Calculated properties

## Li5Sb [R32], +1.6% biaxial strain in the (0001) plane
DFT (PBE) results
strain component in the direction normal to (0001): -0.507 %

## CdVSb2 [R3m]
DFT (PBEsol) results
calculated electronic band gap: 0.00 eV

## Ga4TeSe2S [Cm], +1.2% biaxial strain in the (001) plane
DFT (PBEsol) results
CBM effective mass: 0.18 m₀

## HfO2, sheet, -1.2% biaxial strain in its plane
DFT (PBEsol) results
E_vac − E_CBM: 3.29 eV

## WS2 [P-3m1]
PBE+D3(BJ) results
DOS within ~0.2 eV of EF: 0.371 states/eV per atom
average electron speed at the Fermi level: 4.531 10⁵ m/s
energy difference ΔE with respect to the trigonal prismatic 2H phase: 289.2 meV/atom

## Ca3SnI8 [P3m1], +0.5% biaxial strain in the (0001) plane
rev-vdW-DF2 results
strain component in the direction normal to (0001): -0.422 %

## ScGaAl2O6 [R3]
DFT (PBEsol) results
CBM effective mass: 0.44 m₀

## CrNi2B3 [Amm2]
MACE-MPA-0 (machine-learned potential) results
min. optical phonon freq. at Γ (imag. as negative): 125.9 1/cm

## fluorite-type CoSi2 [Fm-3m]
SCAN results
C44: 81.14 GPa
observed: C44 = 84 GPa (single crystal, 298 K, ultrasonic)

## inverse spinel MgGa2O4 [Imma], -1.6% uniaxial strain along [010]
GFN1-xTB (tight binding) results
atomic volume: 10.5 Å³ per atom

## TiRuO3 [Cc]
SevenNet-l3i5 (machine-learned potential) results
min. optical phonon freq. at Γ (imag. as negative): 70.10 1/cm

## InGaAlAs3 [Imm2]
DFT-LDA results
calculated electronic band gap: 0.34 eV

## CoBr2, sheet, +0.8% uniaxial strain along a shortest lattice vector
optB88-vdW results
DOS within ~0.2 eV of EF: 0.824 states/eV per atom
spin polarization around the Fermi energy: -54.29 %
maximum site-projected spin moment: 2.379 μB

## MgCdGa4O8 [F-43m], -1% biaxial strain in the (001) plane
HSE06@PBE results
calculated electronic band gap: 3.65 eV

## PbSn [Pm-3m]
LDA (VWN) results
DOS within ~0.2 eV of EF: 0.595 states/eV per atom
average electron speed at the Fermi level: 11.79 10⁵ m/s

## MgAg2SiS4 [I-4]
DFT (PBEsol) results
CBM effective mass: 0.22 m₀